Q: What does HISS+SOC give for the (010) surface of YSc5S6 in C2/m (11.0 Å film) (remark: doubtful)?
A: The density of states within about 0.2 eV of the Fermi energy is 0.328 states/eV per atom.

Q: What does r²SCAN give for the point defect Rb_Cs (site 2 of 2) in Cs₂GeSe₄ in C2/m (1 in 12)?
A: The ΔE_sub is 0.19 eV.

Task: estimate the HSE06 result for a neutral Rh vacancy in TiRh4Al3 in P4/mmm (32-atom cell).
Answer: density of states within about 0.4 eV of the Fermi energy 0.257 states/eV per atom

Q: What does HSE12s give for UB₂O₆ in C2/c?
A: The calculated bandgap is 5.41 eV.

Task: estimate the r²SCAN result for a (101̄0) slab of indium selenide In₃Se in R3̄m (4.5 Å film).
Answer: calculated bandgap 0.00 eV

Task: estimate the r²SCAN result for a (0 0 1) slab of Fe₅Co₆Al intermetallic in Immm (6.0 Å film).
Answer: γ_surf 2.85 J m⁻²

Task: estimate the r²SCAN result for the (010) surface of Ag2Cr2SiS6 in C2/m (5.1 Å film) (remark: not the ground state).
Answer: workfunction 4.99 eV

Task: estimate the PBEsol result for LiTiRhPb intermetallic in F4̄3m.
Answer: median energy of optical excitations 2.353 eV